Simulation summary

Q: What does HSE06-D3(BJ)//r²SCAN+rVV10 give for an inhibitor layer of aniline (bound by aniline + OH* → C6H6N* + H2O) on amorphous Al2O3 surface bearing 7.2 OH groups per nm² (1.11 nm² supercell) (remark: r2SCAN+rVV10 missed its lab check on layers' densities and losses; one patch of a glass that a learned potential made; the slab has a lower form)?
A: The ΔE per molecule added, θ = 0 → 0.9 nm⁻² is -0.06 eV, the ΔE per molecule added, θ = 0.9 → 1.8 nm⁻² is 0.10 eV, the ΔE per molecule added, θ = 1.8 → 2.7 nm⁻² is 0.01 eV and the ΔE per molecule added, θ = 2.7 → 3.6 nm⁻² is 0.37 eV.

Task: estimate the rev-vdW-DF2//r²SCAN+rVV10 result for an inhibitor layer of chlorotrimethylsilane (bound by SiMe3Cl + H* → SiC3H9* + HCl) on amorphous Si3N4, surface groups: 4.3 NH2/nm² + 4.3 NH/nm² (1.16 nm² supercell) (remark: r2SCAN+rVV10 missed its lab check on layers' densities and losses; one patch of a glass that a learned potential made; the full layer is unfavourable at 200 °C and 100 Pa; the slab has a lower form; this layer may not form).
Answer: ΔE per molecule added, θ = 1.7 → 2.6 nm⁻² 0.63 eV and ΔE per molecule added, θ = 2.6 → 3.4 nm⁻² 1.10 eV

Q: What does r²SCAN+rVV10 give for an inhibitor layer of (3-aminopropyl)triethoxysilane (bound by APTES → SiC9H22NO3* + ½ H2) on clean Ru(0001) (1.57 nm² supercell) (remark: this method missed its lab check on layers' densities and losses)?
A: The ΔE per molecule added, θ = 0 → 0.6 nm⁻² is -2.96 eV, the ΔE per molecule added, θ = 0.6 → 1.3 nm⁻² is -2.25 eV and the ΔE per molecule added, θ = 1.3 → 1.9 nm⁻² is 0.29 eV.

Task: estimate the r²SCAN+rVV10 result for an inhibitor layer of dichlorodimethylsilane (bound by SiMe2Cl2 + H* → SiC2H6Cl* + HCl) on SiOCH model surface of methylated a-SiO2 (2.8 Si-CH3/nm², 1.4 OH/nm²) (1.45 nm² supercell) (remark: this method missed its lab check on layers' densities and losses; another form might fill its gaps; one patch of a glass that a learned potential made; the slab may have a lower form; this layer may not form).
Answer: ΔE per molecule added, θ = 0 → 0.7 nm⁻² -0.42 eV and ΔE per molecule added, θ = 0.7 → 1.4 nm⁻² 0.77 eV